Calculated properties

W impurity in tantalum disilicide in P6222 (rich conditions defined by equilibrium with the elemental solids or by vacancy formation energies falling to zero, other intermetallic or compound phases disregarded) was studied in optB86b-vdW on r2SCAN geometries (remark: not checked against measurements), where its activation energy for interstitial diffusion at equilibrium under Ta-rich conditions, referenced to the most stable site equals 5.88 eV and its activation energy for interstitial diffusion at equilibrium under Si-rich conditions, referenced to the most stable site equals 7.24 eV.
Within PBEsol + Boltzmann transport with a constant relaxation time, Zr2Ga in I4/mcm (at the r2SCAN equilibrium geometry) (remark: the same calculation in r2SCAN missed its lab check on Hall coefficients for a constant mean free path) is found to have an ordinary Hall coefficient for B ∥ a and ωcτ ≪ 1 at 295 K (RH < 0 for electrons) of 1.21 ×10⁻¹⁰ m³/C, an ordinary Hall coefficient R0 in the low-field limit (T = 295 K, H ∥ c, negative for electrons) of 3.83 ×10⁻¹⁰ m³/C and an ordinary RH at 295 K (low-field limit, directional average, negative if electron-like) of 2.08 ×10⁻¹⁰ m³/C.
anatase-phase TiO2 in which cerium replaces 1 of the titanium atoms in 8 formula units (stress-free, space group Cmm2) was studied in r2SCAN+rVV10 (remark: not checked against measurements; functionals give different space groups), where its effective coordination number (ECN) of cerium equals 5.8, its greatest distance of any Ce atom from its ideal site equals 0.02 angstrom and its greatest distance of any O atom from its ideal site equals 0.57 angstrom.
Within rev-vdW-DF2, a 5-layer stack of BN in Ab Ca Ab Bc Ca stacking (registry given bottom first, anions in caps) (remark: not checked against measurements) is found to have a site-averaged electrostatic potential difference φ_2 − φ_1 (layers indexed bottom to top) of -102.9 mV, a site-averaged electrostatic potential difference φ_3 − φ_2 (layers indexed bottom to top) of 137.7 mV, a site-averaged electrostatic potential difference φ_4 − φ_3 (layers indexed bottom to top) of 140.2 mV and a site-averaged electrostatic potential difference φ_5 − φ_4 (layers indexed bottom to top) of 108.1 mV.
the dissociation of adsorbed SiCl2OH into adsorbed SiCl2 and OH on the Si-terminated (112) surface of tetragonal WSi2 was studied in r2SCAN+rVV10//rev-vdW-DF2 (remark: not checked against measurements), where its ΔE_rxn (species adsorbed separately) equals -0.21 eV.
Within r2SCAN ΔSCF on r2SCAN+rVV10 geometries, a surface Ir atom (bonded to 9 Ir, and to O of the adsorbate; 1.2 Å below the adsorbate-free surface's top heavy atom; one of 2 alike) beside reacted O3 (split into O2 (on Ir) and O (on Ir)) on Ir(111) slab with a p(2×2) array of O adatoms in threefold fcc positions (¼ monolayer) (surface concentration Γ = 0.98 nm⁻²) (remark: other products may be lower) is found to have a BE(Ir 4f7/2) relative to the Fermi edge with single-line experimental calibration of 60.47 eV, an Ir 4f7/2 binding energy shift relative to the substrate peak of -0.33 eV, an initial-state term of ΔEB(Ir 4f7/2) relative to the substrate line of -0.36 eV and an Ir 4f7/2 XPS shift due to final-state effects, measured from the substrate's own peak of 0.03 eV.
A neutral Al atom on Ga's site in clean GaN(11-20) (1.14 nm² cell) was studied in r2SCAN+rVV10, where its mean Al–host bond length ⟨d⟩ at a site in the outermost atomic layer equals 1.81 angstrom, its mean Al–host bond distance with Al in the 2nd atomic layer equals 1.89 angstrom, its average bond length between Al in the third atomic layer and its host neighbors equals 1.90 angstrom, its mean length of the Al atom's bonds to the host (in the fourth atomic layer) equals 1.89 Å and its mean length of the Al atom's bonds to the host (in the fifth atomic layer) equals 1.89 Å.
The band of the C-C stretch of CH bonded to two C and Hf (the higher in wavenumber of 2 such; 2 modes per cell) at the reacting site before the step O-Hf(C5H5)(NMe2)2* → O-HfH(C5H5)(NMe2)* + MeN=CH2 (earlier: HfCp(NMe2)3 binds at O-H and loses NMe2 as HNMe2) on hydroxylated (101) face of α-cristobalite SiO2 with 4.9 OH nm⁻² present as single silanols (cell area 1.6 nm²) was studied in r2SCAN+rVV10, where its average interatomic distance in the bonds that stretch equals 1.416 angstrom, its bond-parallel Cartesian force constant k∥ between the two bonded atoms equals 29.0 eV/Å² and its relative contribution of the named vibration to the band equals 71 %.
Within PBEsol, polar o-ZrO2 with 3.12% of the cations replaced by Ca and 1.56% of the O sites left vacant as compensation (film orientation (001), -3% biaxial strain, Zr31CaO63 simulation cell, one quasi-random structure) (remark: not checked against measurements) is found to have a mean static relative permittivity at constant strain of 24.4, a static dielectric constant normal to the film at fixed strain of 28.2, an average ion-clamped dielectric constant ε∞ of 5.46, an εaa(0) at fixed strain, a being the long axis of 20.5, a b-axis static k value at fixed strain of 24.6 and an εcc(0) at fixed strain, c being the polar axis of 28.2.
A Zn atom (bonded to 4 O at 1.86 to 2.17 Å; 4.3 Å from the defect's centre; 1.3 Å into the amorphous InGaZnO4 from the interface) at an O vacancy with added H (charge +3; 1.2 Å into the amorphous InGaZnO4 from the interface) in a stack of amorphous InGaZnO4 with an amorphous SiO2 overlayer was studied in PBEsol ΔSCF on HSE06 geometries (remark: atoms' shifts narrowly missed their lab check; one small model of the interface; includes a wider rearrangement of the stack; atoms move off their sites; the passivant doesn't stay bonded at the defect), where its Zn 2p CLS vs. mean BE inside defect-free a-InGaZnO4 equals 0.96 eV, its Zn 2p binding energy shift due to initial-state effects, relative to the line averaged over the interior of the amorphous InGaZnO4 before the defect is introduced equals 1.00 eV and its Zn 2p CLS, screening part (ref. mean line inside defect-free a-InGaZnO4) equals -0.04 eV.
Within r2SCAN with spin–orbit coupling, L12-ordered CuAu3 (remark: not checked against measurements) is found to have a squared Drude plasma energy of 47.6 eV².
Interstitial Co in β-Ga2O3 in C2/m was studied in DD-RSH-CAM (remark: a lower state may be missing; a further charge may be stable; this method missed its lab check), where its lowest stable defect charge state equals 0.00 e.